First-principles data

compound, space group, system, method, remark, result
reaction RuO2* → RuO* + O* on Al-terminated RuAl(100) precovered with 20.5 O per nm², -, slab cell with a surface area of 1.07 nm², r2SCAN+rVV10//rev-vdW-DF2, "the same calculation in rev-vdW-DF2 missed its lab check on clean surfaces' barriers; the surface itself rearranges; the layer rearranges into a higher form than its reference, and a lower one may exist; an adsorbed state may be short-lived; the layer has a lower arrangement that the search missed; may include a further rebuilding of the surface; no saddle, and the path may rise further", proposed-path barrier height above the adsorbed initial state 2.15 eV; ΔE from the separately adsorbed products to the top of the proposed path 6.99 eV
amorphous InGaZnO4 (cooled at 270 K/ps), -, "O atom (bonded to 2 In and 1 Zn at 1.96 to 2.10 Å), defect-free, quenched sample 8", r2SCAN with semicore states, such values missed their lab check; a learned potential made the glass, ¹⁷O C_Q 5.86 MHz
α-Al₂O₃, R3̄c, "Br on the O site (BrO), q = +1", r2SCAN meta-GGA, -, Br displacement from the ideal lattice site 0.18 Å
CHOH(ads) → HCO(ads) + H(ads) on the Ir(211) surface, -, -, r2SCAN+rVV10//rev-vdW-DF2, not checked against measurements, ΔrE for separately adsorbed species -0.68 eV
anatase TiO₂, I4₁/amd, Si on the Ti site (SiTi), r2SCAN meta-GGA, -, number of unpaired electrons (q = +3) 1; number of unpaired electrons (q = +2) 0.0; number of unpaired electrons (q = 0) 0.0
nitrogen-on-oxygen substitutional defect in amorphous indium-gallium-zinc oxide (In:Ga:Zn molar ratio of 2:3:1), -, "site: O, original bond lengths: O–Ga 1.87 and 2.04 Å, O–In 2.26 and 2.41 Å", DD-PBE0, "a learned potential made the glass; not checked against measurements, and a related check on crystals missed; a single hole may be bound too weakly; one site in one model; may include the glass's own relaxation", E_CBM - E(+/0) 1.72 eV; E_CBM - E(0/-) 1.66 eV; E(+/0) - E_VBM 1.97 eV; E(0/-) - E_VBM 2.02 eV
MeCHO adsorbed on α-cristobalite SiO2(101) with 4.9 single silanols per nm², -, "coverage 0.61 per nm², reacted: C2H5O2 (with OH from the surface, on Si)", RPBE-D3//r2SCAN+rVV10, the same calculation in r2SCAN+rVV10 missed its lab check; other products may be lower, reactive adsorption energy relative to the gas-phase molecule (negative = exothermic) -0.56 eV
Si, -, "Ta interstitial (Taᵢ), charge +2, spin 3/2, about Td symmetry, nucleus: Si with 4 Si at 2.35 to 2.36 Å, 4.54 Å from the atom with the most spin, mean of 12 alike", PBEsol on HSE06 geometries, sensitive to the k-mesh, atomic spin population (Voronoi partitioning) 0.013 electrons
the gas-phase dissociative ionization e⁻ + Mo(NtBu)2(NMe2)2 → Mo(NtBu)2(NMe2) + NMe2⁺ + 2 e⁻, -, -, ωB97M-V//ωB97X-D3(BJ), "not checked against measurements; a ground state's spin is unsure; the ion is taken intact, though it has a lower isomer", 0 K thermochemical limit for the reaction 11.92 eV
reaction Ni(CH2CCH2)* → Ni* + CH2CCH2* on Ni-terminated δ-Ni2Si(100) (axes b < a < c), -, -, RPBE//rev-vdW-DF2, -, reaction barrier measured from the adsorbed reactant 0.39 eV
single gas-phase pair of neutral I and Lu atoms, -, "spin treatment: unrestricted, state: lowest found", scalar-relativistic r2SCAN, -, ⟨S²⟩ at 0.9 Å 0.00; ⟨S²⟩ at 1 Å 2.00; ⟨S²⟩ at 1.1 Å 2.01; ⟨S²⟩ at 1.2 Å 1.01; ⟨S²⟩ at 1.3 Å 1.01; ⟨S²⟩ at 1.4 Å 2.26
silicon–hydrogen bond cleavage by the HF₂⁻ ion in water for silicon modeled as a Si(SiH₃)₂(OH)-H cluster, -, "microsolvated by 3 extra waters, 1 mol/L etchant, associative route", ωB97M-V/SMD//B3LYP-D4, this method missed its lab check, Gibbs free energy of the reactant complex relative to the separated reactants at 25 °C 16.9 kJ mol⁻¹; Gibbs free energy of the first transition state (Si-F bond formation) relative to the separated reactants at 25 °C 50.7 kJ mol⁻¹; ΔG(separated reactants → intermediate adduct) at 25 °C 31.9 kJ mol⁻¹; free energy of the second transition state (Si–H bond breaking and hydrogen transfer) with respect to the isolated reactants at 25 °C 48.8 kJ mol⁻¹; free energy of the product complex with respect to the isolated reactants at 25 °C -60.0 kJ mol⁻¹
one Ti atom on free-standing pristine monolayer 1T-HfS2, -, -, r2SCAN+rVV10, this method missed its lab check; may not be converged, "maximum binding energy over all sites, relative to the free atom (positive = bound) 4.10 eV; transition-state energy for penetration relative to the free atom -0.79 eV; energy at the most stable site relative to bulk Ti 0.78 eV; E_f of the penetration transition state (μ_Ti = bulk Ti) 4.09 eV"
L10 PdZn, P4/mmm, -, TASK, not checked against measurements, "SF, summed over both spins 28.2 Å⁻²; average Fermi velocity 13.2 ×10⁵ m/s; density of states at the Fermi level 0.193 states/(eV atom)"
sinoite (Si₂N₂O), -, "N monovacancy (VN), charge 0, spin 1/2, about C1 symmetry, nucleus: N with 3 Si at 1.71 to 1.73 Å, 1.72 Å from the atom with the most spin", HSE06 hybrid DFT, "a lower, rearranged state exists; the state is in doubt", ¹⁴N HFC principal value Aii (lowest in magnitude) 16.2 MHz; principal component of A(¹⁴N) with the second-largest magnitude 16.6 MHz; ¹⁴N HFC tensor principal value of greatest magnitude 21.9 MHz; core contribution to A_iso(¹⁴N) -1.21 MHz
a free-standing (001) film of 4 cation layers cut from tetragonal (P42/nmc) HfO2, -, "indexed on a 3.6 × 3.6 × 5.2 Å cell, with 2 × (O replaced by 2 F) on each face per 25 Å² cell", r2SCAN+rVV10, "not checked against measurements; the film left that phase as it relaxed, and what it became depends on the search", "interlayer separation Δz between cation planes 1 and 2 (plane 1 at the surface, two-face average) 2.550 Å; interlayer separation Δz between cation planes 2 and 3 (plane 1 at the surface, two-face average) 2.524 Å"
bare GaP (001) slab with a mixed-dimer 2×4 reconstruction, -, "reaction GaCH3(g) → GaCH3* (adsorption of a growth species), in-plane supercell area 2.36 nm²", rev-vdW-DF2//r2SCAN+rVV10, not checked against measurements; a bond of the slab itself opens, adsorption energy E_ads (negative if bound) -1.60 eV
hybrid organosilica glass (SiCOH) with CH₂ substituted for one in four bridging oxygens (simulation cell Si₃₂C₁₆O₄₈H₃₂), -, "one HCl molecule, deepest energy well in a single cell, centered 2.61 Å from the closest atom of the undisturbed matrix, with a closest contact of 2.00 Å between H and O", PBE0-D3(BJ) on r2SCAN+rVV10 geometries, not checked against measurements; the glass is a bond-switching model, "binding energy of the dissolved species in the host (free gas as zero, negative if bound) -0.47 eV"
wurtzite AlN containing 33.3 at.% scandium relative to total cations, -, "(0001) film, +2% biaxial strain, one Al₃₂Sc₁₆N₄₈ SQS", HSE06 on r2SCAN+rVV10 geometries, this method missed its lab check, calculated energy band gap (counting any defect levels) 4.03 eV
an isolated pair of neutral H and Bi atoms, -, "lowest electronic state found, relative to the separate atoms", scalar-relativistic PBE0, not checked against measurements, pair potential V(r) at r = 0.3 Å 568.5 eV; pair potential V(r) at r = 0.35 Å 395.2 eV; pair potential V(r) at r = 0.4 Å 281.6 eV; pair potential V(r) at r = 0.45 Å 204.6 eV
Se vacancy with added H near the interface of amorphous HfO2 on monolayer WSe2, -, "located in the single layer of WSe₂, 1.6 Å off interface #1", HSE06+D3(BJ), one site in one model; not checked against measurements, passivation reaction energy (negative if exothermic) exchanging atoms with H2 molecules (Fermi level at mid-gap of monolayer WSe2) -0.43 eV
elementary step SiF* + H* → HF* + Si* on tetragonal WSi₂(112) with Si termination, -, -, harmonic transition-state theory on r2SCAN+rVV10//rev-vdW-DF2, the same calculation in rev-vdW-DF2 missed its lab check on barriers; the surface itself rearranges, "log₁₀(k1/s⁻¹), forward step, per site with θ = 1 for each adsorbed reactant, T = 200 °C -11.8; log₁₀(k1/s⁻¹), forward step, per site with θ = 1 for each adsorbed reactant, T = 300 °C -7.4; log₁₀(k1/s⁻¹), forward step, per site with θ = 1 for each adsorbed reactant, T = 400 °C -4.3"
pristine W(110), -, "F atom (bonded to Si, and to W of the surface; F-Si 1.70 Å, F-surface W 2.22 Å) of intact adsorbed SiF4, adsorbed at a surface density of 0.88 × 10¹⁴ per cm²", r2SCAN ΔSCF on r2SCAN+rVV10 geometries, "not checked against measurements; partly dissociated, with a bond stretched by over 18%; at best metastable, as a reacted form is lower", "F 1s BE shift (after adding the work function of the surface without adsorbates, reference: F attached to Si in SiF₄ vapor) -3.86 eV; F 1s binding-energy shift excluding final-state relaxation, relative to F bound to Si in gaseous SiF₄ and aligned to the vacuum level by adding the adsorbate-free work function -0.11 eV; F 1s final-state shift (screening part only) vs. Si-bonded F in SiF₄(g), after adding the adsorbate-free surface work function -3.75 eV"
single gas-phase pair of neutral Y and Zr atoms, -, "head-on approach along the lowest potential curve found, at the stated c.m. energy", scalar-relativistic LDA, not checked against measurements, r_min at 1000 eV 0.646 Å; r_min at 3000 eV 0.4635 Å